Crystal	System	Theory	Remark	Result
amorphous HfO<sub>2</sub> with 6.7 OH/nm²	reaction MoO2Br2 → MoO2Br* + Br*, slab cell with a surface area of 1.19 nm²	HSE06-D3(BJ)//r2SCAN+rVV10	r2SCAN+rVV10 missed its lab check on barriers; a lower path may exist; one patch of a glass that a learned potential made; other bonds change too; the saddle may be that of another motion	transition-state energy relative to the adsorbed state 0.40 eV; energy of the transition state with respect to the separated reactants -1.66 eV
Si(001)-(2×1):H with non-rebonded SB steps	reaction SiH4(g) + H* → SiH3* + H2(g) (exchange with a surface group; the molecule's Si atom gives one of its own H atoms to the leaving group, and takes the surface's) at a surface Si atom at a step's edge, lateral cell area of 4.73 nm²	ωB97M-V//r2SCAN+rVV10 with a CCSD(T) cluster correction	not checked against measurements; a lower path may exist	forward reaction barrier from the adsorbed state 2.54 eV; E<sub>TS</sub> − E(separated reactants) 2.30 eV; ΔE‡_rev (adsorbed products) 2.35 eV; overall barrier height, largest energy difference between any state and a later, higher one, counting desorption 2.54 eV
amorphous SiO2 with 4.1 F per nm²	ligand transfer F* + HCl → Cl* + HF, which hands Cl to a top Si atom (originally bonded to 3 O and 1 F), 1.45 nm² cell	HSE06-D3(BJ)//r2SCAN+rVV10	r2SCAN+rVV10 missed its lab check on barriers; one patch of a glass that a learned potential made	intrinsic barrier from the adsorbed state 1.96 eV; E<sub>TS</sub> − E<sub>separated</sub> reactants 1.65 eV; barrier for the reverse step, starting from the adsorbed products 1.43 eV; maximum energy climb along the path through desorption, from any state to a later one 1.96 eV
amorphous Si3N4 with 4.3 NH2 and 4.3 NH per nm²	reaction N-H* + SiH3Cl → N-SiH3* + HCl, 1.16 nm² cell	r2SCAN+rVV10	this method missed its lab check on barriers; its edge-sharing tetrahedra may be unusually reactive; one patch of a glass that a learned potential made; the slab has a lower form	transition-state energy relative to the adsorbed state 0.68 eV; energy of the transition state with respect to the separated reactants -0.18 eV
4H-polytype SiC, (000-1) surface with bilayer steps, remaining dangling bonds terminated by H	reaction C2H4(g) → C2H4* (addition to dangling bonds; one C atom bonds to each site) at an atom of a step's edge and a top atom bonded to it (bare Si and bare C), lateral cell area of 2.62 nm²	r2SCAN+rVV10	this method missed its lab check on barriers	forward reaction barrier from the adsorbed state 0.10 eV; E<sub>TS</sub> − E(separated reactants) -0.26 eV; activation energy of the reverse reaction 2.17 eV; maximum uphill energy along the reaction pathway, from any state to any later one 0.10 eV
bare Ru(0001)	reaction Et* + H* → C2H6 (ligand's removal by adsorbed hydrogen; following C2H6 → Et* + H*), 1.01 nm² cell	r2SCAN+rVV10	not checked against measurements	forward reaction barrier, E<sub>a</sub>,fwd 0.96 eV; ΔE‡_rev (adsorbed products) 0.60 eV
otherwise bare GaN(10-10)	reaction H* + H* → H2(g) (recombinative desorption) at two bonded surface atoms (Ga-H and N-H), lateral cell area of 1.32 nm²	HSE06-D3(BJ)//r2SCAN+rVV10	r2SCAN+rVV10 missed its lab check on barriers	forward reaction barrier, E<sub>a</sub>,fwd 2.53 eV; ΔE‡_rev (adsorbed products) 0.69 eV
AlN(0001), with NH2 on three in four of the top Al atoms and NH3 on the rest, carrying the product of Ru(tmm)(CO)3 → Ru(tmm)(CO)2* + CO	reaction Ru(tmm)(CO)2* + H2 → RuH(CO)2(tmm·H)* (and then RuC6H8O2 leaves to the gas), slab cell with a surface area of 1.00 nm²	HSE06-D3(BJ)//r2SCAN+rVV10	not checked against measurements; the polar slab has an unscreened field; the precursor's own reaction is doubtful; the saddle may be that of another motion	transition-state energy relative to the adsorbed state 0.83 eV; energy of the transition state with respect to the separated reactants 0.74 eV
2×1-reconstructed Ge(100) with both atoms of each dimer terminated by one H apiece	reaction Ge-H* + SnCl4 → Ge-Cl* + SnHCl3, slab cell with a surface area of 1.28 nm²	optB88-vdW//r2SCAN+rVV10	r2SCAN+rVV10 missed its lab check on barriers	transition-state energy relative to the adsorbed state 0.71 eV; energy of the transition state with respect to the separated reactants 0.17 eV
otherwise clean Si(001)-(2×1) with all first-layer atoms being Ge	reaction SiCl2* → SiCl* + Cl* (decomposition of an adsorbed fragment; the group's Cl moves to a surface Ge atom that is bonded to its site) bridging neighbouring atoms of two dimers in one row (Ge and Ge), lateral cell area of 2.36 nm²	HSE06-D3(BJ)//r2SCAN+rVV10	r2SCAN+rVV10 missed its lab check on barriers; the reference surface relaxed to a lower form	forward reaction barrier, E<sub>a</sub>,fwd 0.72 eV; activation energy of the reverse reaction 0.67 eV
Mo(110) (clean surface)	reaction PhCOOH → C7H5O2* + H* (by C-H scission; PhCOOH = benzoic acid), slab cell with a surface area of 1.12 nm²	r2SCAN+rVV10	this method missed its lab check on barriers	transition-state energy relative to the adsorbed state 1.07 eV; energy of the transition state with respect to the separated reactants -3.17 eV
hydroxylated monoclinic ZrO<sub>2</sub>(001) surface with a bridging OH density of 7.5 nm⁻²	reaction O-H* + MoO2Cl2 → O-MoO2Cl* + HCl (first ligand exchange), lateral cell area of 1.07 nm²	RPBE//r2SCAN+rVV10	r2SCAN+rVV10 missed its lab check on barriers	forward reaction barrier from the adsorbed state 1.32 eV; E<sub>TS</sub> − E(separated reactants) 1.10 eV; activation energy of the reverse reaction starting from an intermediate 1.08 eV
clean (100)-oriented TiN surface	reaction SiMe3Cl → SiC3H9* + Cl* (SiMe3Cl = chlorotrimethylsilane), slab cell with a surface area of 1.16 nm²	optB88-vdW//r2SCAN+rVV10	r2SCAN+rVV10 missed its lab check on barriers; its electronic state is in doubt	transition-state energy relative to the adsorbed state 1.05 eV; energy of the transition state with respect to the separated reactants 0.34 eV
hydrogenated amorphous Si network (H<sub>12</sub>Si<sub>108</sub>) in which 10% of the atoms are H	reaction Si-Si + H2O → Si-OH + H-Si of one molecule with one Si-Si bond, at one 2.45 Å bond picked for a low transition state, with the attacked Si bonded to 1 H and 3 Si, and the leaving Si to 4 Si at angles of 109°, 119° and 122° to the bond	r2SCAN on r2SCAN+rVV10 geometries	barely checked against measurements; a learned potential made the glass; probably about 0.2 eV too low, to judge by coupled cluster on molecules	transition-state energy above the molecule's lowest state beside the bond 1.09 eV
clean AlAs(110)	reaction Zn (adatom) + Al (top layer) → Zn (top layer) + Al (adatom) (an adatom's exchange into the top layer), 1.36 nm² cell	r2SCAN+rVV10	not checked against measurements	forward reaction barrier, E<sub>a</sub>,fwd 1.56 eV; activation energy of the reverse reaction 0.69 eV
otherwise bare GaAs(110)	reaction H* + H* → H2(g) (recombinative desorption) at two top atoms that surface each other across a trough (Ga-H and As-H), lateral cell area of 1.35 nm²	r2SCAN+rVV10	this method missed its lab check on barriers	forward reaction barrier, E<sub>a</sub>,fwd 0.66 eV; ΔE‡_rev (adsorbed products) 0.95 eV
amorphous Al2O3 with 7.2 OH per nm²	reaction GeCl4 → GeCl3* + Cl*, 1.11 nm² cell	r2SCAN+rVV10	this method missed its lab check on barriers; a lower path may exist; includes a surface proton's move; one patch of a glass that a learned potential made; the saddle may be that of another motion; the slab has a lower form	transition-state energy relative to the adsorbed state 0.85 eV
bare Rh(111)	reaction SiH2Cl* → SiH2* + Cl* (further dissociation; following SiH2Cl2 → SiH2Cl* + Cl*; the grafted Si is bonded to three Rh of the surface), 0.99 nm² cell	rev-vdW-DF2//r2SCAN+rVV10	not checked against measurements; its electronic state is in doubt; r2SCAN+rVV10's magnetism here may be an artefact	forward barrier from the beginning of the reaction path 0.06 eV; activation energy of the reverse reaction 0.51 eV